First-principles data

formula	system	theory	reacting C-H distance at the transition state [Å]	reacting H-Ru distance at the transition state [Å]	reacting C-Ru distance at the transition state [Å]
clean Ru(0001) surface	reaction Ru(EtCp)2 → C14H17Ru* + H* (by C-H scission; Ru(EtCp)2 = bis(ethylcyclopentadienyl)ruthenium) at a full inhibitor layer of benzotriazole (bound by benzotriazole → C6H5N3*; 1.9 per nm²), 1.57 nm² surface unit cell	r2SCAN+rVV10	1.54	1.67	2.12